Simulation summary

Calculations on Sn substituting for As (Sn_As) in ordered In0.5Al0.5As (space group P-3m1) (x_Sn = 25%) with vdW-DF-C09 yield an average DOS within approximately ±0.4 eV of the Fermi level of 0.335 states/eV per atom. With DFT (PBEsol), we obtain for Sc2AlN3(100) surface (space group Cmc2_1) (slab thickness = 10.6 Å) a specific surface energy of 1.57 J/m2. With DFT (PBEsol), we obtain for full-Heusler LiPd2Ge(110) surface (slab thickness = 6.4 Å) a specific surface energy of 1.03 J/m2. Calculations on a (001) film of Fe (~13 Å thick) with DFT (PBE) yield a net magnetization of 2.37 μB per atom. With rev-vdW-DF2, we obtain for SrSi(100) surface (space group Cmcm) (slab thickness = 7.1 Å) (remark: doubtful: it includes the strain energy of another functional's geometry) a specific surface energy of 1.08 J/m2. Calculations on α-SnO (space group P4/nmm) with PBE+D3(BJ) yield a cell parameter a of 3.838 angstrom, a cell parameter along the c axis of 4.747 angstrom, a ρ_calc of 6.400 g/cm³, a mean nearest-neighbour (NN) spacing of 2.243 angstrom and a mean interlayer spacing ⟨d⟩ of 4.747 angstrom. Experimentally, it has a = 3.796 Å (litharge type (B10)) and a density of 6.45 g/cm³ (given as specific gravity). Calculations on cubic SnO2 (space group Pa-3) with DFT (PBE) yield a formation enthalpy of -1.51 eV/atom. Measurements on SnO2 (rutile, P42/mnm) find a formation enthalpy of -138.8 kcal/mol. With DFT (PBEsol), we obtain for a neutral Zr-on-Ti antisite in ZrTiSi4 (space group P2/c) (36-atom cell) an average DOS within approximately ±0.4 eV of the Fermi level of 0.358 states/eV per atom. Calculations on PtNi2 (space group Immm) with PET-OMat-S (machine-learned potential) yield a formation enthalpy of -0.08 eV/atom. With LDA (VWN), we obtain for a (111) film of CaSr3 (about 14 Å thick) (remark: doubtful) an average DOS within approximately ±0.2 eV of the Fermi level of 1.188 states/eV per atom. Calculations on a neutral Ag-site vacancy (V_Ag) in Na3Ag2Cl5 (space group Immm) (30-atom simulation cell) with DFT (PBEsol) (remark: doubtful) yield a total magnetic moment per cell of 0.995 μB. With DFT (PBE), we obtain for ordered Sn0.5Si0.5(100) surface (space group Pmma) (H-capped slab of thickness 6.3 Å) an EA of 3.39 eV. With DFT (PBEsol), we obtain for rock-salt HfC(001) surface (space group Fm-3m) (slab thickness = 11.4 Å) (remark: doubtful: it includes the strain energy of another functional's geometry) a specific surface energy of 1.94 J/m2. In the lab, HfC (phase not stated) shows a mean surface energy of 2.13 J/m² (1723 K, multiphase equilibrium). With MACE-MPA-0 (machine-learned potential), we obtain for Ga substituting for Si (Ga_Si) (site 2 of 2) in NiSi3P4 (space group Fmm2) (biaxial ε∥ = +0.75% on (110), doping level 1/12) a ΔE_sub of -0.56 eV. With revPBE, we obtain for the (110) surface of B2 NiMn (space group Pm-3m) (10.1 Å film) an average DOS within approximately ±0.2 eV of the Fermi level of 0.578 states/eV per atom, a spin polarisation of the electronic states near the Fermi level of -31.36 % and a largest local magnetic moment (spin contribution) of 3.861 μB. Calculations on Zr3TaAl2C2 (space group P3m1) with DFT (PBEsol) yield an average DOS within approximately ±0.4 eV of the Fermi level of 0.376 states/eV per atom.